Computed values

formula; case; functional; Si–F(leaving group) Wiberg bond index; central Si atomic charge (IAO) [e]; intrinsic atomic orbital (IAO) charge of the departing fluorine [e]
fourth transition state in the aqueous cleavage of the Si-F bond of SiF3-F by NH3; "3 further explicit waters, etchant at 1 mol/L, associative path; at this point: Si-F breaks and 3 H transfers"; ωB97M-V/SMD//B3LYP-D4; 0.14; 1.99; -0.55